NbWS2Se2, sheet / DFT (LDA) / density of states within about 0.2 eV of the Fermi level 0.539 states/eV per atom
chalcopyrite MgSiN2 [I-42d], -1.6% uniaxial strain along [001] / vdW-DF-cx (remark: doubtful: it includes the strain energy of another functional's geometry) / energy relative to the unstrained cell -0.524 meV/atom
lithium sulphide (Li2S) [Pn-3m, no. 224] / DFT-r2SCAN (remark: doubtful) / hole mass (harmonic mean over directions) 2.359 m_e
As1 Cr1 P1 [C2/m, no. 12] / DFT-r2SCAN / density of states within about 0.2 eV of the Fermi level 0.204 states/eV per atom
yttrium zinc silicide (YZnSi) [P-62m, no. 189] / DFT-r2SCAN / density of states within about 0.2 eV of the Fermi level 0.574 states/eV per atom
LiAg2 [P-3m1] / DFT-r2SCAN / formation energy -0.09 eV/atom
Pb1 S1 Se1 Zn1 [P3m1, no. 156] / PET-OMat-S (machine-learned potential) (remark: without LO-TO splitting) / highest zone-center phonon 285 cm-1
ordered CuIn0.5Ga0.5O2 [P-3m1, no. 164] / MACE-MPA-0 (machine-learned potential) / bulk modulus 129 GPa
tribarium tungstate (Ba3WO6) [R-3, no. 148], +0.8% isotropic strain within the (0001) plane / DFT-PBEsol (remark: doubtful) / hole mass (harmonic mean over directions) 4.108 m_e
Ge1 O4 Pb1 Rb2 [C2, no. 5], fixed Cs2PbGeO4 cell / DFT-PBEsol (remark: doubtful) / electron effective mass 1.74 m_e
GeSi2O6 [C222], -2.25% uniaxial strain along [001] / rigid-ion Morse (force field) / volume 14.8 Å³/atom
molybdenum rhenium telluride (MoReTe4) [P-6m2, no. 187], P = 3 GPa / r²SCAN+rVV10 / density of states within about 0.2 eV of the Fermi level 0.553 states/eV per atom
rock-salt indium(III) nitride / vdW-DF-cx (remark: doubtful) / density of states within about 0.2 eV of the Fermi level 0.022 states/eV per atom
silicon dioxide (SiO2) [P1, no. 1], +1% biaxial strain in (001), no Poisson relaxation / PET-MAD-S 1.6 (machine-learned potential) / energy relative to the unstrained cell 1.568 meV/atom / mean in-plane stress, positive in tension 1.446 GPa
intermetallic Fe3CoPd4Ni4 [Pmm2, no. 25] / DFT-PBEsol / volume 12.2 Å³/atom
intermetallic TaW6 [Fmmm, no. 69], +1% isotropic strain within the (010) plane / DFT-PBE / volume 16.5 Å³/atom
As1 Cl1 Mn2 [P4mm, no. 99], +2.4% isotropic strain within the (001) plane / rev-vdW-DF2 (remark: doubtful) / density of states within about 0.4 eV of the Fermi level 0.315 states/eV per atom
CdZnSeTe [P3m1], +1% biaxial strain in the (0001) plane / DFT-r2SCAN / computed band gap 0.41 eV
barium lead titanium oxide (BaPbTi2O6) [P4/mmm, no. 123], -2.25% isotropic strain within the (001) plane / LAK / computed band gap 2.33 eV
intermetallic Mn5FeSn2 [Amm2, no. 38] / PET-OMat-S (machine-learned potential) / volume 13.9 Å³/atom
ordered TaMoSe0.5Te3.5 [Pm, no. 6] / optB88-vdW / density of states within about 0.4 eV of the Fermi level 0.469 states/eV per atom
SrCaCu2S4 [P4/mmm] / SevenNet-l3i5 (machine-learned potential) / lowest optical phonon at the zone centre (negative if imaginary) 62.74 cm⁻¹
cadmium tin oxide (CdSn3O4), freestanding sheet, uniaxially strained in-plane by +2%, normal to a shortest lattice vector, remaining dimensions unchanged / DFT (LDA) (remark: doubtful) / ionization potential 4.50 eV
barium titanium ruthenium oxide (Ba2TiRuO6) [P4/mmm, no. 123] / DFT-PBEsol / lattice constant a 3.963 Å / lattice constant c 7.989 Å / density 6.877 g/cm³ / mean distance to the nearest neighbour 2.142 Å / shortest distance from Ti to its first shell of neighbours 1.970 Å / longest distance from Ti to its first shell of neighbours 1.981 Å
Ca2V2O5 [Pbam], +2.4% uniaxial strain along [100], other dimensions held / DFT-PBE (remark: not the ground state) / magnetic moment 0.42 μB/atom
yttrium monoiodide (YI) [P-3m1, no. 164] / rVV10 / bulk modulus 27 GPa
ordered Mg1.5Zn1.5Al2N4 [C2, no. 5], [010] axis strained uniaxially by -1.5% / HSE06@PBE / computed smallest direct gap 3.496 eV
Mg2SnSiN4 [I-4], +1.6% uniaxial strain along [001] / DFT-PBE (remark: without LO-TO splitting) / highest zone-center phonon 747 cm-1
ordered Si0.5Ge0.5 [Cm, no. 8], -1.6% isotropic strain within the (010) plane / DFT-r2SCAN / energy relative to the unstrained cell 7.045 meV/atom / mean in-plane stress, positive in tension -3.326 GPa
C15 CaPd2 [Fd-3m], at 6 GPa / DFT-PBEsol / volume 17.5 Å³/atom
intermetallic MnFe2Co [R-3m, no. 166] / MEAM (force field) / lowest optical phonon at the zone centre (negative if imaginary) 80.75 cm⁻¹
ordered WGe0.25Si1.75 [Amm2, no. 38], P = 4 GPa / SCAN / density of states within about 0.4 eV of the Fermi level 0.097 states/eV per atom